* HfZr3O8 in P-4m2, -2.4% uniaxial strain along [001], other dimensions held: MACE-MPA-0 (machine-learned potential) energy relative to the unstrained cell 6.360 meV/atom, uniaxial stress, positive in tension -7.629 GPa
* Ta2O5 in Cm, +1.6% uniaxial strain along [001]: SevenNet-0 (machine-learned potential) energy relative to the unstrained cell 2.512 meV/atom, uniaxial stress, positive in tension 3.809 GPa
* FeAg in R-3m, +1.6% biaxial strain in the (10-10) plane, other dimensions held: MACE-MPA-0 (machine-learned potential) energy relative to the unstrained cell 5.965 meV/atom, mean in-plane stress, positive in tension 3.769 GPa
* AlBN2 in R3m, uniaxially strained by -0.5% along [0001]: PBEsol energy relative to the unstrained cell 0.439 meV/atom, uniaxial stress, positive in tension -3.220 GPa
* wurtzite AlN, uniaxially strained by -1% along [11-20]: PBE energy relative to the unstrained cell 1.106 meV/atom, uniaxial stress, positive in tension -3.271 GPa
* SrZrO3 in Pnma, uniaxially strained by +0.75% along [010]: PBEsol energy relative to the unstrained cell 0.536 meV/atom, uniaxial stress, positive in tension 1.740 GPa
* tetragonal HfO2, ε_biax = -1.6% in the (001) plane: SevenNet-l3i5 (machine-learned potential) energy relative to the unstrained cell 10.14 meV/atom, mean in-plane stress, positive in tension -9.119 GPa
* GeSi5N8 in Pm, ε_biax = -3.6% in the (001) plane: PBE energy relative to the unstrained cell 40.88 meV/atom, mean in-plane stress, positive in tension -17.06 GPa
* PbSi3Ge4 in P3m1, ε_biax = -3% in the (0001) plane: MACE-MPA-0 (machine-learned potential) energy relative to the unstrained cell 15.25 meV/atom, mean in-plane stress, positive in tension -3.426 GPa
* LiPF6 in R-3, ε_biax = +3% in the (0001) plane: PBE+D4 energy relative to the unstrained cell 0.664 meV/atom, mean in-plane stress, positive in tension 0.931 GPa
* MgZnO2 in P3m1, ε_biax = +3% in the (0001) plane: SevenNet-0 (machine-learned potential) energy relative to the unstrained cell 12.91 meV/atom, mean in-plane stress, positive in tension 5.324 GPa
* TlInP2 in R3m, -1% biaxial strain in the (11-20) plane: r2SCAN energy relative to the unstrained cell 1.982 meV/atom, mean in-plane stress, positive in tension -1.211 GPa
* Zn3As2 in Ia-3, ε_biax = +1% in the (001) plane: PBE energy relative to the unstrained cell 0.884 meV/atom, mean in-plane stress, positive in tension 0.702 GPa
* wurtzite SiGe in P63mc, uniaxially strained by -2.4% along [11-20]: GFN1-xTB (tight binding) energy relative to the unstrained cell 4.802 meV/atom, uniaxial stress, positive in tension -2.803 GPa
* HfZrGe2O8 in P2, +1.12% shear strain between [010] and [001]: PET-OMAD-S (machine-learned potential) energy relative to the unstrained cell 0.229 meV/atom, shear stress 0.538 GPa
* Rb2NiTe2 in Immm, +4.5% shear deformation between [100] and [010]: PBE energy relative to the unstrained cell 2.949 meV/atom, shear stress 0.602 GPa